We ran PBEsol+D3(BJ)-ATM on UPd2Al3 (P6/mmm) (remark: not the ground state) and found that its elastic stiffness constant C13 is 90.21 GPa, its elastic stiffness constant C33 is 286.3 GPa, its elastic stiffness constant C44 is 84.71 GPa, its maximum local spin moment is 1.891 Bohr magnetons, its VRH Poisson's ratio is 0.271 and its longitudinal wave velocity of the polycrystalline aggregate is 5.292 km/s. In experiments on UPd2Al3 (P6/mmm), the ordered moment is 0.85 μB (hexagonal, for U). We ran r2SCAN on Ti₂FeNi₉ (No. 123) and found that its elastic stiffness constant C13 is 162.9 GPa, its elastic stiffness constant C33 is 312.9 GPa, its elastic stiffness constant C44 is 142.4 GPa, its maximum local spin moment is 3.336 Bohr magnetons, its VRH Poisson's ratio is 0.281 and its longitudinal wave velocity of the polycrystalline aggregate is 6.533 km/s. When CoRuNi2Cu8 (I4/mmm) is calculated with r2SCAN, the elastic stiffness constant C13 is 162.3 GPa, the elastic stiffness constant C33 is 228.8 GPa, the elastic stiffness constant C44 is 107.6 GPa, the maximum local spin moment is 2.049 Bohr magnetons and the VRH Poisson's ratio is 0.356. We ran r2SCAN on K₂HgSiSe₄ (No. 121) (on the lattice of K2HgGeSe4) and found that its elastic stiffness constant C13 is 8.76 GPa, its elastic stiffness constant C33 is 75.17 GPa, its elastic stiffness constant C44 is 7.88 GPa, its VRH Poisson's ratio is 0.281, its longitudinal wave velocity of the polycrystalline aggregate is 2.905 km/s and its polycrystalline shear wave velocity is 1.602 km/s. We ran r2SCAN+D3(BJ) on Ga₃Se₂S (No. 156) and found that its elastic stiffness constant C13 is 14.70 GPa, its elastic stiffness constant C33 is 38.37 GPa, its elastic stiffness constant C44 is 9.65 GPa and its VRH Poisson's ratio is 0.264. We ran r2SCAN on InTaNi2 (P4/mmm) (on the lattice of AlTaNi2) and found that its elastic stiffness constant C13 is 285.8 GPa, its elastic stiffness constant C33 is 350.6 GPa, its elastic stiffness constant C44 is 151.7 GPa and its VRH Poisson's ratio is 0.399. When PuIr₃B₂ (No. 191) is calculated with r2SCAN, the elastic stiffness constant C13 is 161.9 GPa, the elastic stiffness constant C33 is 503.2 GPa, the elastic stiffness constant C44 is 149.8 GPa, the maximum local spin moment is 4.937 Bohr magnetons, the VRH Poisson's ratio is 0.263 and the longitudinal wave velocity of the polycrystalline aggregate is 5.139 km/s. When PdAuSb₂ (No. 164) (at 2 GPa) is calculated with r2SCAN, the elastic stiffness constant C13 is 78.14 GPa, the elastic stiffness constant C33 is 188.0 GPa, the elastic stiffness constant C44 is 18.36 GPa, the VRH Poisson's ratio is 0.415, the longitudinal wave velocity of the polycrystalline aggregate is 3.633 km/s and the polycrystalline shear wave velocity is 1.388 km/s. When Au₂SnSb (No. 123) is calculated with optB88-vdW, the elastic stiffness constant C13 is 34.31 GPa, the elastic stiffness constant C33 is 158.0 GPa, the elastic stiffness constant C44 is 0.67 GPa and the VRH Poisson's ratio is 0.416. We ran r2SCAN on ScAgO₂ (No. 194) and found that its elastic stiffness constant C13 is 84.16 GPa, its elastic stiffness constant C33 is 353.8 GPa, its elastic stiffness constant C44 is 10.84 GPa and its VRH Poisson's ratio is 0.369. We ran PBEsol on ordered Ba₀.₈Ca₀.₂O (No. 87) and found that its elastic stiffness constant C13 is 47.68 GPa, its elastic stiffness constant C33 is 132.3 GPa, its elastic stiffness constant C44 is 36.16 GPa, its VRH Poisson's ratio is 0.283, its longitudinal wave velocity of the polycrystalline aggregate is 4.742 km/s and its polycrystalline shear wave velocity is 2.606 km/s. When Ca5Bi2OSe (P4/mmm) is calculated with r2SCAN, the elastic stiffness constant C13 is 25.50 GPa, the elastic stiffness constant C33 is 96.71 GPa, the elastic stiffness constant C44 is 28.37 GPa, the VRH Poisson's ratio is 0.223, the longitudinal wave velocity of the polycrystalline aggregate is 4.386 km/s and the polycrystalline shear wave velocity is 2.618 km/s.